With binary-encounter-Bethe (BEB) theory on G0W0 levels//ωB97X-D3(BJ), we obtain for gaseous MnI(CO)4 (name: tetracarbonyliodomanganese) (remark: not checked against measurements) a total electron-impact ionization cross section Q$_{ion}$(70 eV) of 20.1 Å², a total electron-impact ionization cross section Q$_{ion}$(100 eV) of 20.2 Å², a total electron-impact ionization cross section Q$_{ion}$(200 eV) of 17.0 Å², a total electron-impact ionization cross section Q$_{ion}$(500 eV) of 10.6 Å² and a total electron-impact ionization cross section Q$_{ion}$(1000 eV) of 6.56 Å².